Computed values

compound  space group  functional  hole conductivity effective mass m*c (p = 10²⁰ cm⁻³, T = 300 K) [m0]  p-type Seebeck coefficient S (CRTA, p = 10²⁰ cm⁻³, T = 300 K) [μV/K]  n-type power factor anisotropy at 300 K (best-axis peak over worst-axis value at the same doping)  best-to-worst-axis S²σ ratio at 300 K, at the hole concentration that maximizes the best-axis S²σ  Fermi surface complexity factor at 300 K for an electron concentration of 10²⁰ cm⁻³  Fermi surface complexity factor at 300 K for a hole concentration of 10²⁰ cm⁻³
Hf4Te3Se5  Pm  Boltzmann transport at a constant relaxation time (r2SCAN's bands fitted to HSE06's, with spin-orbit coupling)  0.26  64  44.1  221.0  3.4  2.5